{"compound": "triclinic manganese fluorotitanate", "space_group": "P-1", "system": "under biaxial strain of -3% in the (010) plane", "method": "hybrid DFT (HSE06)", "theoretical bandgap energy [eV]": 3.38}
{"compound": "orthorhombic C2N2Te2", "space_group": "P212121", "system": "1 GPa", "method": "HSE06+D3", "electron effective mass [m₀]": 1.56}
{"compound": "Ba2MgBi2", "space_group": "Cmc21", "method": "hybrid DFT (HSE06)", "theoretical bandgap energy [eV]": 0.92}
{"compound": "hexagonal trilithium bismuthide", "space_group": "P63/mmc", "method": "mBEEF", "remark": "doubtful: it includes the strain energy of another functional's geometry", "ΔE_f [eV atom⁻¹]": -0.58, "measured": "Li3Bi (Fm-3m): formation enthalpy = -234 kJ/mol"}